Computed values

Cs2MnF4 (I4/mmm) was studied in DFT-r2SCAN, where its volume per atom equals 19.7 Å³/atom.

Within HSEsol, Sr4Sb2O (I4mm) is found to have a volume per atom of 29.8 Å³/atom.

Zr2HfS2Se4 (P3m1) ((0001) plane strained biaxially by +0.75%) was studied in r2SCAN+rVV10, where its volume per atom equals 24.8 Å³/atom.

Within DFT-r2SCAN, Cu2CdTiSe2Te2 (Fmm2) is found to have a cell parameter a of 8.419 Å, a unit-cell edge length b of 8.452 Å, a cell length c of 11.70 Å, a crystallographic density D_x of 5.591 g/cc and a mean nearest-neighbour (NN) spacing of 2.501 Å.

Within DFT-PBEsol, Ga3Al2N4P (R3m) (at 9 GPa) is found to have an electronic DOS in a window of about ±0.2 eV centered on the Fermi energy of 0.107 states/eV per atom.

Within SevenNet-0 (machine-learned potential), Rb2PdPtO4 (Amm2) ((100) plane strained biaxially by -1.2%) is found to have an E_strained − E_unstrained of 1.152 meV/atom and a mean in-plane normal stress in the tension-positive convention of -0.685 GPa.

Within HSE12s, SrAu2GeS2Se2 (C2) (remark: doubtful: the cells may differ in a second way, such as a distortion that only some of them made, so their differences needn't come from the stated change) is found to have a theoretical band-gap energy of 1.93 eV.

Ag2MgSiS4 (Pmn21) was studied in DFT-PBEsol, where its directionally averaged hole effective mass (harmonic mean) equals 1.011 m_e.

Ga5N4P (I-4m2) ((001) plane strained biaxially by +1%) was studied in SG4, where its volume per atom equals 12.9 Å³/atom.

Ba5SnS6 (C2/m) (+3% biaxial strain in the (100) plane, other dimensions held) was studied in DFT-PBEsol, where its mean in-plane normal stress in the tension-positive convention equals 2.865 GPa.

Mo3NbCN3 (Amm2) was studied in DFT (LDA), where its electronic DOS in a window of about ±0.2 eV centered on the Fermi energy equals 0.379 states/eV per atom.

AgAlSnSe4 (I-4) was studied in DFT-HSE06, where its average electron effective mass equals 0.21 m_e.

Mg2Hg3Te5 (I-4m2) was studied in DFT-HSE06, where its theoretical minimum vertical band gap equals 1.045 eV and its median energy of optical excitations equals 4.189 eV.

Within DFT-r2SCAN, Rb2CuMnCl6 (P-3m1) is found to have a formation energy from the elements of -1.61 eV atom⁻¹.

NiCuAl2 (P4/mmm) ((001) plane strained biaxially by +2%) was studied in DFT-r2SCAN, where its electronic DOS in a window of about ±0.2 eV centered on the Fermi energy equals 0.231 states/eV per atom, its mean Fermi velocity ⟨v_F⟩ equals 9.469 10⁵ m/s, its E_strained − E_unstrained equals 5.402 meV/atom and its mean in-plane normal stress in the tension-positive convention equals 3.820 GPa.

Hf3VCo4 (P4/mmm) (+2% biaxial strain in the (001) plane) was studied in DFT-r2SCAN, where its magnetic moment per atom equals 0.64 μB per atom.